- (110) intermetallic Mg2Ga2Al3 surface (C2/m), thickness t = 11.2 Å: r2SCAN+D4 vacuum work function 3.68 eV